Calculated properties

## HfOsAs (P6̄2m)
r2SCAN meta-GGA results
shear elastic modulus: 77 GPa
Young's modulus of elasticity: 207 GPa

## MnVO₃ (Cmcm)
r²SCAN+U results
maximum magnetic moment on an individual atom: 4.01 Bohr magnetons
saturation magnetisation μ_0M_s: 0.94 T
energy by which FM order is favored over the best competing order: 4 meV per magnetic atom